Calculations on CH3N(CH3)NH adsorbed on Pt(111) with r2SCAN+rVV10//rev-vdW-DF2 (remark: the same calculation in rev-vdW-DF2 missed its lab check) yield an E_form (ref. CH4(g), NH3(g), H2(g)) of 2.09 eV.

Calculations on nitrogen adatom on CH2CHCH2-precovered molybdenum (110) (2.7 × 10¹⁴ CH2CHCH2 per cm²) (supercell area of 1.12 nm²) with RPBE//rev-vdW-DF2 (remark: the same calculation in rev-vdW-DF2 missed its lab check on clean surfaces) yield a reaction energy of formation from gaseous NH3 and gaseous H2 of -0.59 eV and a ΔE_ads relative to the clean surface (positive = weaker adsorption) of 0.00 eV.